Calculated properties

Compound	Symmetry	Functional	Result
Ga1 Ni2 Sc3	P4/mmm, #123	hybrid DFT (HSE06)	elastic tensor component C33 181.8 GPa; elastic tensor component C44 58.15 GPa; VRH Poisson's ratio 0.261; vL (polycrystal) 5.816 km s⁻¹; aggregate shear-wave velocity VS 3.309 km s⁻¹; ΘD (elastic) 427.9 K
Na2LiGaI4	I4/mmm	DFT (PBEsol)	elastic tensor component C33 43.64 GPa; elastic tensor component C44 7.04 GPa; largest normal-mode wavenumber at the simulation cell's Brillouin-zone center 199.8 1/cm; VRH Poisson's ratio 0.275; vL (polycrystal) 2.800 km s⁻¹; aggregate shear-wave velocity VS 1.560 km s⁻¹
C1 Cd1 Sc1 Y2	P4/mmm, #123	DFT (PBEsol)	elastic tensor component C33 184.2 GPa; elastic tensor component C44 54.90 GPa; VRH Poisson's ratio 0.218; vL (polycrystal) 5.508 km s⁻¹; aggregate shear-wave velocity VS 3.309 km s⁻¹; ΘD (elastic) 391.9 K
Cu1 In1 S4 Si1	I-4, #82	DFT (PBEsol)	elastic tensor component C33 64.03 GPa; elastic tensor component C44 35.11 GPa; VRH Poisson's ratio 0.284; vL (polycrystal) 4.494 km s⁻¹; aggregate shear-wave velocity VS 2.468 km s⁻¹; ΘD (elastic) 296.1 K